Simulation summary

| Compound | Symmetry | Case | Functional | Result |
|---|---|---|---|---|
| Cd₃Zn₄Te₇ | P1 | - | DFT (r2SCAN) | unit cell dimension a 4.441 Å; b-axis lattice constant 7.706 Å; c-axis length 13.42 Å |
| Li₅ReN₄ | Pmmn | Mo-on-Re substitution, 1 in 4 | DFT-LDA | total spin magnetic moment of the cell 1 μ_B; largest single-site spin moment (m_max) 0.112 μ_B |
| Sc8P3S4O | R-3m | C substituting for P, 1 in 6 | DFT (PBEsol) | density of states within about 0.4 eV of the Fermi energy 0.364 states/eV per atom |
| VPd12 | Im-3 | - | DFT (r2SCAN) | density of states within about 0.4 eV of the Fermi energy 1.194 states/eV per atom |
| Zr2Ge | P4/nmm | (100) surface, 9.8 Å film | DFT (r2SCAN) | vacuum work function 3.62 eV |
| PdAsO₄ (110) | I4₁md | 6.9 Å film | r²SCAN+D3(BJ)-ATM | density of states within about 0.2 eV of the Fermi energy 0.380 states/eV per atom |
| ScAuAg (110) | P4/mmm | 9.9 Å film | DFT (r2SCAN) | surface energy 1.20 J m⁻² |
| SrInP (100) | P4/nmm | 6.4 Å film | DFT (r2SCAN) | density of states within about 0.2 eV of the Fermi energy 0.294 states/eV per atom |
| HfZrTa2Si2 | - | (100) film, about 8 Å thick, with V for the outermost Ta | vdW-DF-cx | vacuum work function 3.73 eV |
| PbGe₄SeSTe₃ | Cm | - | PET-OMAD-S (machine-learned potential) | highest Γ-point phonon frequency of the simulation cell 241.1 cm^-1; mixing enthalpy with respect to Cm PbGe₄S₂Te₃ and Cm PbGe₄Se₂Te₃ 1.130 meV atom⁻¹ |
| TiNbW₄N₆ | Pmm2 | S-on-N substitution (site 1 of 4), 1 in 12 | hybrid DFT (HSE06) | density of states within about 0.4 eV of the Fermi energy 0.353 states/eV per atom |
| Sr₃Mg₂Zn₇ (100) | C2/m | 9.3 Å film | r²SCAN+SOC | density of states within about 0.2 eV of the Fermi energy 0.545 states/eV per atom |